Calculated properties

| compound | symmetry | method | result |
|---|---|---|---|
| Sc8C2O | C2/m, monoclinic | DFT (r2SCAN) | mean Bader charge (C) -2.50 e; mean Bader charge (O) -1.58 e |
| BaHfSi3O9 | P-6c2 | DFT (r2SCAN) | mean Bader charge (Ba) 1.71 e; mean Bader charge (Hf) 2.81 e; mean Bader charge (Si) 3.33 e; mean Bader charge (O) -1.61 e |